| Compound | Case | Functional | Remark | Unrelaxed removal energy of neutral SiCl (all atoms fixed) [eV] |
|---|---|---|---|---|
| H-passivated Si(111) (one H per top-layer Si) after substitution of Cl for H at 0.9 nm⁻² | recoil ejection of SiCl from the surface, surface-normal impulse toward the vacuum on all of SiCl, linked to the slab by 3 Si–Si bonds, its Si located 2.09 Å below the uppermost atom, 1.15 nm² cell at 0 K | r2SCAN | this method missed its lab check on differences between elements' cohesive energies | 6.30 |